Task: estimate the rev-vdW-DF2 result for the atomic N adsorbate on the Mo(110) slab (N coverage 5.3 atoms/nm² (3 per cell), most weakly bound adatom at its most stable site, the rest staying adsorbed).
Answer: maximum displacement d_max of any host atom in response to all N in the supercell 0.36 Å and total strain energy of the substrate in the simulation cell, arising from all its N atoms 1.17 eV

Task: estimate the HSE06-D3(BJ)//r2SCAN+rVV10 result for the reaction Zr* + 4 F* + CH3OH(g) → Zr vacancy + ZrF3(OCH3)(g) + HF(g) at a top Zr atom (originally bonded to already come out onto the surface, 6.4 Å from its site, and has 6 F) on fluorinated monoclinic ZrO2(-111), with 18.0 F per nm² (in a rebuilt form of the surface, 1.33 nm² cell) (remark: r2SCAN+rVV10 missed its lab check on which materials etch; the surface has many rebuilt forms, and lower ones may exist; the surface is metastable, as it has a lower form).
Answer: energy change of the overall reaction per etched atom 2.78 eV

Q: What does PBEsol ΔSCF on r2SCAN+rVV10 geometries give for a surface Ir atom (bonded to 9 Ir, and to Si of the adsorbate; 1.2 Å below the adsorbate-free surface's top heavy atom) beside reacted SiH2Cl2 (split into ClHSi (on Ir and O), OH (with O from the slab, with no bond to the surface) and Cl (on Ir)) on p(2×2)-O/Ir(111) (0.25 ML, fcc hollow) (surface concentration Γ = 0.98 nm⁻²) (remark: its lab check passed, but had no case like this; other products may be lower)?
A: The Fermi-referenced Ir 4f7/2 XPS binding energy calibrated to a single measured peak is 60.54 eV and the Ir 4f7/2 CLS relative to the substrate component is -0.27 eV.

Q: What does r2SCAN+SOC give for Pd3B (Pnma, orthorhombic) (crystal structure from r2SCAN, cell edges c, a, b in order of increasing length)?
A: The ρ₀λ product along a (constant mean free path approximation) is 19.4 ×10⁻¹⁶ Ω m², the ρλ along the b axis at constant λ is 11.8 ×10⁻¹⁶ Ω m², the ρ₀λ product along c (constant mean free path approximation) is 11.6 ×10⁻¹⁶ Ω m² and the resistivity scaling figure of merit ρλ (constant-λ approximation, from orientation-averaged σ) is 13.5 ×10⁻¹⁶ Ω m².